Compound	Theory	Length of the reacting H–N bond in the second reactant [angstrom]	H–N Mayer bond order in the second reactant (reacting bond)
gas-phase proton-transfer reaction Pt(NH2)2F4 + NH3 → Pt(NH2)3F3 + HF	ωB97X-D3(BJ)	1.01	1.00